Computed values

DFT-LDA run on intermetallic Ti3Cu6Al (Amm2) finished: density of states within about 0.4 eV of the Fermi level = 0.696 states/eV per atom, spin polarisation near the Fermi level = 0.82 %, largest spin moment on one atom = 0.198 μB
GGA-PBEsol run on (100)-oriented Ag2CuPS4 surface (I-4), 8.3 Å thick film finished: electron affinity = 4.29 eV